| Formula | System | Method | Remark | Smallest-magnitude principal value of the ¹⁷O hyperfine tensor [MHz] | ¹⁷O HFC principal value Aii (second largest in magnitude) [MHz] | ¹⁷O principal hyperfine coupling constant (largest in magnitude) [MHz] | A_iso^core(¹⁷O) [MHz] |
|---|---|---|---|---|---|---|---|
| low quartz (SiO2) | F_O-Al_Si pair, charge +1, spin 1/2, about C1 symmetry, nucleus: O with 1 Si at 1.65 Å and 1 Al at 1.72 Å, with the most spin | HSE06 | HSE06, which gave the structure, may spread the hole too far | 44.9 | 45.7 | -185 | 64.5 |